First-principles data

At the PW91 level, Nb replacing Ti (site 2 of 2) in ordered Zr₀.₂₅Ti₀.₇₅Si₂ (space group Cm, #8) (1 out of 6) shows a D(E) averaged from about 0.4 eV below to about 0.4 eV above EF of 0.305 states/eV per atom.